crystal, case, method, result
second transition state in the aqueous cleavage of the Al-N bond of AlCl2(H2O)-NHAl(OH)2(H2O) (a cluster model of AlN) by H2O2 (keeping its O-O bond), "3 further explicit waters, etchant at 1 mol/L, a path on which the metal first binds the new group; at this point: Al-N breaks", B3LYP-D4/C-PCM, Al(central)–N(leaving) bond length 3.080 Å; unsigned wavenumber of the imaginary mode 107 cm^-1
the gas-phase protolysis AlH(CH3)2 + (CH3)3CNH2 → AlH((CH3)3CNH)(CH3) + CH4, -, ωB97X-D3(BJ), "length of the new aluminum–nitrogen bond in the first reaction product 1.78 Å; first-product Mayer bond order for the newly created Al–N bond 1.22; Hirshfeld partial charge on the Al atom of the first product 0.51 e; interatomic distance R(H-C) of the newly created bond in the second product 1.10 Å; H-C Mayer BO (bond formed, product 2) 1.00"
intermediate of the gas-phase ligand exchange V(N(CH3)2)4 + AlH3 → VH(N(CH3)2)3 + AlH2(N(CH3)2), "doublet, old and new bonds both present", ωB97X-D3(BJ), aluminum–nitrogen distance for the bond that the reaction forms 1.92 Å; Mayer bond order of the Al–N bond formed in the reaction 0.63
the first transition state in the aqueous cleavage of the Al-N bond of Al(OH)F(H2O)-NHAl(OH)2(H2O) (a cluster model of AlN) by HF, "3 further explicit waters, etchant at 1 mol/L, a path on which the metal first binds the new group; at this point: Al-F forms", B3LYP-D4/C-PCM, Al(central)–N(leaving) bond length 1.901 Å; unsigned wavenumber of the imaginary mode 125 cm^-1; length of the forming Al–F bond 2.580 Å; angle between the forming bond and the leaving-group bond 78 deg
an intermediate of the gas-phase ligand exchange Nb((CH3)3CN)(N(CH3)2)3 + AlH(CH3)2 → NbH((CH3)3CN)(N(CH3)2)2 + Al(N(CH3)2)(CH3)2, "singlet, with both the old and the new bonds", ωB97X-D3(BJ), aluminum–nitrogen distance for the bond that the reaction forms 1.94 Å; Mayer bond order of the Al–N bond formed in the reaction 0.58